Calculated properties

Formula & System & Theory & Remark & Mobile-cation height above the midplane [Å] \\
\hline
CuInP$_{2}$S$_{6}$-type monolayer of AgInP$_{2}$Se$_{6}$ & P down, relaxed from a polar starting geometry & r2SCAN & the same calculation in r2SCAN+rVV10 missed its lab check; it has no polar well & 0.000 \\
a CuInP2S6-type monolayer of AgSbP2Se6 & relaxed from a polar start, dipole pointing down & r2SCAN & the same calculation in r2SCAN+rVV10 missed its lab check; it has no polar well & 0.001 \\
a CuInP2S6-type monolayer of CuInP2Se6 & at -1% biaxial strain, relaxed from a polar start, dipole pointing up & r2SCAN+rVV10 & this method missed its lab check & 1.298 \\
a CuInP2S6-type monolayer of AgGaP2S6 & relaxed from a polar start & PBEsol & the same calculation in r2SCAN+rVV10 missed its lab check; it has no polar well & 0.001 \\